DFT results

ScGaO3 (space group Pcca) by GGA-PBEsol => transverse speed of sound in a polycrystal 3.572 km/s, elastic Debye temperature 525.4 K
Y2AgCu3 (space group P4mm) by mBEEF => density of states within about 0.2 eV of the Fermi level 0.383 states/eV per atom
GaAl3BAs5 (space group R3m), +0.75% (0001) biaxial strain by DFT-LDA => calculated band gap 0.21 eV
BaIn2AgZn (space group I4mm) by optPBE-vdW => volume 27.2 Å³ per atom
Ca2SiSe2S2 (space group Cc) by r²SCAN => mean electronic relative permittivity 4.994, long-wavelength refractive index (mean over directions) 2.235
BVO (space group C2) by HSE => onset of strong absorption (10 per μm) 4.787 eV, reflectance at 589 nm 11.91 %, refractive index at 589 nm 2.054, extinction coefficient at 589 nm 0.000, refractive index at 193 nm 2.194, extinction coefficient at 193 nm 1.064 [experimental value: BiVO4 (phase not stated): refractive index = 2.45 (single crystal, at 670 nm, mean refractive index)]
calcium hexafluorotitanate (space group Fm-3m) by GGA-PBEsol => lowest optical phonon at the zone centre (negative if imaginary) 14.20 cm⁻¹, mean electronic relative permittivity 2.153, long-wavelength refractive index (mean over directions) 1.467, birefringence (extraordinary less ordinary index) 0.000
Ni2AuAl (space group P4/mmm) by r²SCAN => lowest optical phonon at the zone centre (negative if imaginary) 124.6 cm⁻¹
rocksalt quicklime, shear strain of +1.5% between the [110] and [001] directions by PET-OMAD-S (machine-learned potential) => energy relative to the unstrained cell 0.699 meV/atom, shear stress 1.104 GPa
ScWN3 (space group Ama2) by GGA-PBEsol => mean electron effective mass 0.96 electron masses
MnAlF5 (space group Immm) by r²SCAN (remark: without LO-TO splitting) => highest zone-center phonon frequency 677 cm⁻¹
BaSi4O9 (space group P-6c2) by WC (remark: doubtful: it includes the strain energy of another functional's geometry) => formation energy -2.93 eV per atom
PtS6F2 (space group C2/m) by r2SCAN+rVV10 => mean electron effective mass 1.10 electron masses
W4Nb3 (space group I4/mmm) by r²SCAN => volume 16.7 Å³ per atom
CsRb2InBr4 (space group P2/m), +3.6% uniaxial strain along [010], other dimensions held by r²SCAN => calculated band gap 3.51 eV
Al5PBi2Sb2 (space group R3m), +1.6% biaxial strain in the (0001) plane by GAM => energy relative to the unstrained cell 4.387 meV/atom, mean in-plane stress, positive in tension 1.474 GPa